First-principles data

compound  symmetry  case  method  result
IrPdSi₂  #11  (010)-oriented surface, film thickness 8.8 Å  DFT-LDA  calculated Eg 0.0 eV
GaInSSe  #8  -  HSE06@PBE  calculated direct gap Eg,dir 2.268 eV